Simulation summary

* triclinic B<sub>3</sub>Fe (P-1), treated as non-magnetic: r²SCAN density 4.97 g/cm³, cohesive energy 5.90 eV/atom, states at Fermi level 0.246 per eV per atom
* Mg5Cr7O16 (C2221): r²SCAN density 4.26 g/cm³, cohesive energy 5.44 eV/atom
* Na8GdGa6Ge5O24(CH4)(BH4) (P2): r²SCAN density 3.19 g/cm³, energy above competing phases 87 meV/atom, cohesive energy 4.48 eV/atom
* hexagonal Be<sub>4</sub>H<sub>3</sub>Zr<sub>2</sub> (P6/mmm): r²SCAN density 4.46 g/cm³, energy above competing phases 119 meV/atom, cohesive energy 4.06 eV/atom, states at Fermi level 0.18 per eV per atom